{"formula": "Sr2Sb2O7", "sg": "Cmcm", "xc": "r²SCAN", "volume [Å^3/atom]": 14.0}
{"formula": "TaMoReSe6 (tantalum molybdenum rhenium selenide)", "sg": "Cm", "xc": "r2SCAN+D3(BJ)", "volume [Å^3/atom]": 20.7}
{"formula": "BiBaS2F", "sg": "P4/nmm", "case": "(100) face, film thickness 4.2 Å", "xc": "LDA", "remark": "doubtful: it includes the strain energy of another functional's geometry", "surface energy σ [J/m^2]": 0.42}
{"formula": "Mg5SrSeS5", "sg": "P1", "xc": "HSE06", "theoretical Eg [eV]": 3.83}